Fm-3m BaF2(111) on Pnma BaCu2Se2(101) by r2SCAN+rVV10 => work of separation 0.51 J/m², shortest distance across 2.31 Å, interface dipole -0.93 eV
Bi2SiO5(100) on Sr2TiO4(001) by r2SCAN+rVV10 with HSE06 band edges (remark: this method missed its lab check) => valence offset (film less substrate) -0.10 eV, conduction offset (film less substrate) 0.01 eV
Ag2 As1 Mg1 S4 [I-4] by DFT (r2SCAN) => longitudinal sound speed 4.03 km/s, transverse sound speed 1.28 km/s, mean sound speed 1.45 km/s, Debye temperature 152 K, minimum lattice thermal conductivity 0.45 W/(m K)
Co1 Ni3 Sc2 [R-3m] by DFT (r2SCAN) => Curie temperature 206 K, mean field temperature 239 K, Curie Weiss temperature 239 K, magnon bandwidth 136 meV, spin wave stiffness 665 meV Å², exchange stiffness 4.2 pJ/m
amorphous O-Zr-Al (18.2 at.% Zr and 18.2 at.% Al, balance O), cobalt interstitial defect, mean over sites by DFT (r2SCAN) (remark: the same calculation in HSE06 failed its lab check; a learned potential made the glass) => transition level above valence band (+4/+2) 0.24 eV
Ba3 Mn1 O9 Sn2 [P-3m1] by r2SCAN with spin–orbit coupling => orbital moments (spins along [0.13 0.26 1], Mn) -0.018 μB, orbital moments (spins along a, Mn) -0.018 μB
Co1 P1 Sc1 [Pnma] by r2SCAN with spin–orbit coupling => orbital moments (spins along a, Sc) -0.008 μB, orbital moments (spins along b, Sc) -0.009 μB, orbital moments (spins along b, Co) 0.046 μB
Ba1 Mn1 O6 U1 [P312] by r2SCAN with spin–orbit coupling => magnetic anisotropy constant 0.41 MJ/m³, magnetic anisotropy energy 0.37 meV per magnetic atom, magnetic anisotropy field 4.2 T, magnetic hardness parameter 2.93, bound on the energy product 12 kJ/m³
Hf2AuGa3 [Cm] by DFT (r2SCAN) => energy above hull 30 meV/atom
Au2 Ca1 Ga1 [R-3m] by DFT (r2SCAN) => field gradient Vzz (Au) 20.7 ×10²¹ V/m², field gradient's asymmetry (Au) 0.00
A-site-ordered spinel LiGaCr4S8 by r2SCAN with spin–orbit coupling => orbital moments (spins along c, Cr) -0.016 μB, orbital moments (spins along a, Cr) -0.016 μB
Ba3 Sb3 Sr2 [P63/mcm] by r2SCAN+rVV10 => electron density of states mass 0.35 m_e, effective density of conduction states at 300 K 5.1e+18 per cm³, distance to the next conduction band of its spin 0.12 eV, hole mass 2.4 m_e, hole density of states mass 3.6 m_e, effective density of valence states at 300 K 1.7e+20 per cm³